Computed values

When the (30-35) twin interface in WC-type MoP is calculated with DFT (r2SCAN), the minimum Mo-Mo internuclear distance is 2.83 Å, the d_min(Mo-P) is 2.36 Å and the minimum P-P internuclear distance is 2.29 Å.
We ran DFT (r2SCAN) on the symmetric tilt grain boundary (115)[1-10] of C11b-type MoSi₂ and found that its minimum Mo-Mo internuclear distance is 2.65 Å, its d_min(Mo-Si) is 2.46 Å and its minimum Si-Si internuclear distance is 2.28 Å.